SrNdAlGeO₆ in I-4, no. 82 | r2SCAN | average volume per atom 10.8 Å3/atom